1. a-InGaZnO4 at a low density of 5.53 g/cm³, In atom (neighbours O at 2.03, 2.11, 2.12, 2.28 and 2.32 Å; nearest metal Ga at 2.98 Å; 2.58 Å from the defect) at an O vacancy (charge +2; the missing O was bonded to 2 In and 2 Zn; nearest metals In at 2.0 Å, Zn at 2.5 Å, In at 2.6 Å, Zn at 3.1 Å and Zn at 3.3 Å): HSE06 ΔSCF on r2SCAN geometries (remark: not checked against measurements; a learned potential made the glass; includes a lasting rearrangement of the glass; without the cell's charged background, about 0.2 eV higher per unit of positive charge) core-level In 3d binding-energy shift (relative to its element's mean in the defect-free film) 0.62 eV